Simulation summary

r2SCAN meta-GGA predicts that Bi<sub>2</sub>CdZn<sub>3</sub>P<sub>2</sub>N<sub>8</sub> [#1] has a CBM effective mass of 0.52 m_0.
PBEsol+D3(BJ) gives Al3PAs2 [Imm2] (remark: doubtful) a CBM effective mass of 0.31 m_0.
DFT-LDA predicts that Tl<sub>2</sub>O<sub>6</sub>BrCl [#160] has a CBM effective mass of 0.93 m_0.
r2SCAN meta-GGA gives Rb4PdPtH4 [Cmmm] a CBM effective mass of 0.36 m_0.